Computed values

| crystal | space group | case | theory | strain energy [meV atom⁻¹] | average of the two in-plane principal stresses (tension taken as positive) [GPa] |
|---|---|---|---|---|---|
| Ba1 Cl6 Sr2 | P-6, hexagonal | (0001) plane strained biaxially by -3% | PET-OMat-S (machine-learned potential) | 10.57 | -2.126 |